Calculated properties

Eliashberg theory (on r2SCAN's linear response, with PBEsol's spin-orbit correction) run on ordered Ta0.5Nb2.5Sn (P-4m2), spin-orbit: if heavy finished: clean-limit coherence length (r2SCAN, with any SOC correction) = 6 nm, relative width of the superconducting gap distribution on the Fermi surface in r2SCAN, with any spin-orbit coupling correction = 37 %, λep⟨(ħω)²⟩ in r²SCAN, including any correction for spin–orbit coupling = 387 meV²
Eliashberg theory (on r2SCAN's linear response, with PBEsol's spin-orbit correction) run on PtRhTe3 (P63mc), spin-orbit: if heavy finished: clean-limit coherence length (r2SCAN, with any SOC correction) = 1314 nm, λep⟨(ħω)²⟩ in r²SCAN, including any correction for spin–orbit coupling = 70 meV²
Eliashberg theory (on r2SCAN's linear response, with PBEsol's spin-orbit correction) run on HfNb2Cu (P42/mmc) finished: clean-limit coherence length (r2SCAN, with any SOC correction) = 17 nm, λep⟨(ħω)²⟩ in r²SCAN, including any correction for spin–orbit coupling = 238 meV², r2SCAN logarithmically averaged phonon energy ħω_log, with the spin-orbit coupling correction if any = 12.9 meV
Eliashberg theory (on r2SCAN's linear response, with PBEsol's spin-orbit correction) run on CHf2N (I41/amd), spin-orbit: if heavy finished: clean-limit coherence length (r2SCAN, with any SOC correction) = 1279 nm, λep⟨(ħω)²⟩ in r²SCAN, including any correction for spin–orbit coupling = 945 meV²
Eliashberg theory (on r2SCAN's linear response, with PBEsol's spin-orbit correction) run on CaSn4 (Cmcm), spin-orbit: if heavy finished: clean-limit coherence length (r2SCAN, with any SOC correction) = 106 nm, relative width of the superconducting gap distribution on the Fermi surface in r2SCAN, with any spin-orbit coupling correction = 21 %, λep⟨(ħω)²⟩ in r²SCAN, including any correction for spin–orbit coupling = 87 meV²
Eliashberg theory (on r2SCAN's linear response, with PBEsol's spin-orbit correction) run on SiTaTc (Pnma) finished: clean-limit coherence length (r2SCAN, with any SOC correction) = 73 nm, λep⟨(ħω)²⟩ in r²SCAN, including any correction for spin–orbit coupling = 219 meV², r2SCAN logarithmically averaged phonon energy ħω_log, with the spin-orbit coupling correction if any = 13.1 meV
Eliashberg theory (on r2SCAN's linear response, with PBEsol's spin-orbit correction) run on Ti3Ta3C4N2 (P-3m1), spin-orbit: if heavy finished: clean-limit coherence length (r2SCAN, with any SOC correction) = 63 nm, relative width of the superconducting gap distribution on the Fermi surface in r2SCAN, with any spin-orbit coupling correction = 30 %, λep⟨(ħω)²⟩ in r²SCAN, including any correction for spin–orbit coupling = 1237 meV²
Eliashberg theory (on r2SCAN's linear response, with PBEsol's spin-orbit correction) run on Ti2V2W2Zn (I4/mmm), spin-orbit: if heavy finished: clean-limit coherence length (r2SCAN, with any SOC correction) = 27 nm, relative width of the superconducting gap distribution on the Fermi surface in r2SCAN, with any spin-orbit coupling correction = 49 %, λep⟨(ħω)²⟩ in r²SCAN, including any correction for spin–orbit coupling = 394 meV²